DFT results

- rutile tin dioxide (P4₂/mnm): r²SCAN+rVV10 theoretical Kane energy parameter of the lowest vertical band-to-band transition 0.00 eV
- Tl₂BiF₅ (Amm2), gap: HSE06, wavelength: 589, thickness: 500: r²SCAN+rVV10 theoretical Kane energy parameter of the lowest vertical band-to-band transition 0.00 eV
- zinc silicate-II, gap: HSE06, wavelength: 589, thickness: 500: r2SCAN theoretical Kane energy parameter of the lowest vertical band-to-band transition 0.00 eV
- Sn₂Sb₂Te₅ (R-3m): r²SCAN+rVV10 theoretical Kane energy parameter of the lowest vertical band-to-band transition 0.54 eV, theoretical optical absorption edge minus bandgap 0.11 eV
- KSrAs (P4/nmm): r²SCAN+rVV10 theoretical Kane energy parameter of the lowest vertical band-to-band transition 0.00 eV, theoretical optical absorption edge minus bandgap 0.49 eV
- niobium oxide dibromide (C2), gap: HSE06, wavelength: 589, thickness: 500: r2SCAN theoretical Kane energy parameter of the lowest vertical band-to-band transition 0.00 eV
- tin diselenide (P4₂/nmc): r²SCAN+rVV10 theoretical Kane energy parameter of the lowest vertical band-to-band transition 2.43 eV, theoretical optical absorption edge minus bandgap 0.17 eV
- K₄HgAs₂ (R-3m): r²SCAN+rVV10 theoretical Kane energy parameter of the lowest vertical band-to-band transition 0.00 eV
- LiAgSr₂O₄ (P4/mmm): r2SCAN theoretical Kane energy parameter of the lowest vertical band-to-band transition 0.00 eV, theoretical optical absorption edge minus bandgap 0.88 eV
- arsenic sulfoiodide (P2₁/c): r²SCAN+D4 theoretical Kane energy parameter of the lowest vertical band-to-band transition 0.01 eV
- BaGe₃Te₄ (R-3m): r²SCAN+rVV10 theoretical Kane energy parameter of the lowest vertical band-to-band transition 7.84 eV
- antimony sulfochloride (Pm): r²SCAN+D4 theoretical Kane energy parameter of the lowest vertical band-to-band transition 0.99 eV
- ordered CaHf₀.₅Ti₀.₅N₂ (Pmm2): r²SCAN+rVV10 theoretical Kane energy parameter of the lowest vertical band-to-band transition 0.72 eV
- Be₇P₂Se₄ (P6₃/mmc): r²SCAN+rVV10 theoretical Kane energy parameter of the lowest vertical band-to-band transition 0.08 eV
- BaGaSnH (P3m1): r2SCAN theoretical Kane energy parameter of the lowest vertical band-to-band transition 12.95 eV
- ordered In₀.₅Ga₀.₅S (P6₃mc): r2SCAN theoretical Kane energy parameter of the lowest vertical band-to-band transition 2.04 eV, theoretical optical absorption edge minus bandgap 0.23 eV
- CuAuS (Fd-3m): r2SCAN theoretical Kane energy parameter of the lowest vertical band-to-band transition 3.78 eV
- RbZn₄As₃ (P4/mmm): r²SCAN+rVV10 theoretical Kane energy parameter of the lowest vertical band-to-band transition 0.05 eV, theoretical optical absorption edge minus bandgap 1.07 eV
- Li₂TiS₃ (C2/m): r²SCAN+rVV10 theoretical Kane energy parameter of the lowest vertical band-to-band transition 0.00 eV, theoretical optical absorption edge minus bandgap 0.37 eV
- AlWO₄ (C2/m): r²SCAN+D4 theoretical Kane energy parameter of the lowest vertical band-to-band transition 0.00 eV, theoretical optical absorption edge minus bandgap 0.11 eV
- SbTeCl (P3m1): r²SCAN+rVV10 theoretical Kane energy parameter of the lowest vertical band-to-band transition 0.72 eV
- zinc-blende AlP (F-43m): r2SCAN theoretical Kane energy parameter of the lowest vertical band-to-band transition 16.56 eV
- Zn2NBr (Pna21): r2SCAN theoretical Kane energy parameter of the lowest vertical band-to-band transition 0.07 eV
- Li₃PO₂S₂ (P2₁/c), gap: G0W0, wavelength: 237, thickness: 500: r²SCAN+rVV10 theoretical Kane energy parameter of the lowest vertical band-to-band transition 0.16 eV